First-principles data

Compound  Space group  Case  Functional  Result
MnNiS₂  P3m1, trigonal  -  r²SCAN  net magnetic moment 0.8 μB per atom
GaGeMn₂Ni₂  P6̄m2, hexagonal  -  r²SCAN  volume 13 Å³ per atom
AlHf₉Ir₃Ni  P6₃/mmc, hexagonal  -  the learned potential PET-OMATPES, at its own relaxed structure and not DFT's  volume in a learned potential, at its own relaxed structure 18.72 Å³ per atom; formation energy in a learned potential, at its own relaxed structures -0.637 eV per atom; energy above rivals in a learned potential, at its own relaxed structures 60 meV per atom
Pb2OsBr6  Fm-3m  -  r2SCAN+rVV10  density 7.38 g/cm³; energy above competing phases 293 meV/atom; cohesive energy 3.10 eV/atom
AsFeZr  P6̄2m, hexagonal  -  LDA  net magnetic moment 0.0 μB per atom
CaCu₂Ge₂  I4/mmm, tetragonal  -  r²SCAN  density 6.02 g/cm³; cohesive energy 3.94 eV/atom; states at Fermi level 0.30 per eV per atom
Rb2CrF4  I4/mmm  -  r2SCAN+U  formation energy -2.9 eV per atom
Li4Co3CrO8  R-3m  -  r2SCAN+U  net magnetic moment 0.0 μB per atom
Co2Pt5Sn  P4/mmm  -  GGA-PBE  largest atomic moment 2.19 μB; magnetisation 0.52 T; size of the spin polarisation at Fermi level 60 %; lead of parallel spins over the best other order 4 meV per magnetic atom
MgVMoO4  Imma  -  r2SCAN+U  volume 11 Å³ per atom
CeRuSn  C2/m, monoclinic  -  r²SCAN  volume 23 Å³ per atom
As₂BaFe  P2₁/m, monoclinic  -  GGA-PBE  largest atomic moment 2.14 μB; magnetisation 0.00 T; size of the spin polarisation at Fermi level 0.0 %; lead of parallel spins over the best other order -103 meV per magnetic atom
AlF₆LiMg  P3̄1c, trigonal  -  HSE  theoretical band gap 10.3 eV
SrTh4O9  I-4  -  r²SCAN  density 8.57 g/cm³; energy above competing phases 77 meV/atom; cohesive energy 7.60 eV/atom
GdAuPb  F-43m  -  r²SCAN  energy given off on taking up O2 9.61 eV per molecule; mass that the first step takes up as O2 2.8 %
O₅PRu  P4/n, tetragonal  -  r²SCAN  formation energy -1.6 eV per atom
AsZr  Cmcm, orthorhombic  -  GGA-PBE  density 7.00 g/cm³; energy above competing phases 223 meV/atom; cohesive energy 5.53 eV/atom; states at Fermi level 0.85 per eV per atom
ZrCuB  Pmmm  -  r²SCAN  density 7.16 g/cm³; cohesive energy 5.84 eV/atom; states at Fermi level 0.24 per eV per atom
AgBiCr₂O₆  Imm2, orthorhombic  -  r²SCAN  net magnetic moment 0.4 μB per atom
AgInBr2  Cmcm  -  HSEsol  formation energy -0.5 eV per atom
AsCs₂K  P2₁/m, monoclinic  -  r2SCAN+rVV10  density 4.16 g/cm³; energy above competing phases -3 meV/atom; cohesive energy 1.86 eV/atom
GaO₆Sr₂Ta  I4/m, tetragonal  -  HSE  theoretical least direct gap 5.69 eV
FeO₆Pb₂Sb  C2, monoclinic  -  r²SCAN  largest atomic moment 3.48 μB; magnetisation 0.00 T; size of the spin polarisation at Fermi level 0.0 %; lead of parallel spins over the best other order -10 meV per magnetic atom
BC₃Ca₂N₃  P1, triclinic  -  r²SCAN  net magnetic moment 0.0 μB per atom
Na2HgS2  C2/m  -  r²SCAN  bulk modulus 20 GPa
Ta₂W  Fd3̄m, cubic  -  GGA-PBE  density 16.69 g/cm³; energy above competing phases 435 meV/atom; cohesive energy 7.83 eV/atom; states at Fermi level 0.53 per eV per atom
CoO₄V  Cmcm, orthorhombic  -  r2SCAN+U  density 4.52 g/cm³
AuCs₂F₅  P4/mmm, tetragonal  -  HSE  theoretical least direct gap 2.26 eV
KMgP  P4/nmm, tetragonal  -  a fit to the RPA's screening (on r2SCAN's bands)  inverse range of the screening 1.15 Å⁻¹
NbO₆RbSrTi  Cm, monoclinic  -  r²SCAN  net magnetic moment 0.0 μB per atom
delafossite CuO₂Sm  -  -  r2SCAN+rVV10  density 6.23 g/cm³; energy above competing phases 67 meV/atom
Mg₂Ni₃O₆Zn  C2/m, monoclinic  double counting: following, kelvin: 600  PBEsol+DMFT at 600 K  magnetic ions' share of the states at the poorer edge of the gap by DMFT, taken as 0 if there is no gap or a wide band sets it 0.0 %